Q: What does PBEsol ΔSCF on r2SCAN+rVV10 geometries give for a Co atom (bonded to 7 C, and to 2 Co of the surface) of intact adsorbed CoCp(CO)2 on adsorbate-free Co (0001) facet (coverage 1.19 per nm²) (remark: not checked against measurements; less sure for a transition metal in a compound)?
A: The core-level Co 2p3/2 binding-energy shift (relative to Co bonded to 7 C in gaseous CoCp(CO)2, after adding the adsorbate-free surface's work function) is -2.19 eV.